Simulation summary

DFT (PBE) run on trigonal Cu2 Ga1 In1 O4 (space group P-3m1) finished: G_Hill = 41.63 GPa, Young's modulus (Voigt–Reuss–Hill average) = 112.9 GPa, C11 = 171.6 GPa, C12 = 78.19 GPa, C13 = 94.98 GPa
DFT (PBEsol) run on tetragonal N2 Ti1 Zr1(110) slab (space group P4/mmm), 8.8 Å film finished: WF = 2.38 eV
PBE+D3(BJ) run on trigonal Hf1 Se1 Te1 (space group P3m1), neutral Te vacancy (V_{Te}), 27-atom cell finished: average outward relaxation of the first-neighbor shell around the defect = 0.282 Å, greatest distance moved by any host atom = 0.287 Å
DFT (PBEsol) run on AlN (aluminum nitride), (10-10) surface plane, 13.5 Å film finished: E_vac − E_VBM = 5.72 eV [lab value: AlN (P63mc): ionisation energy 9.5 eV (air-exposed epitaxial film, unchanged after sputter and anneal, synchrotron ARUPS)]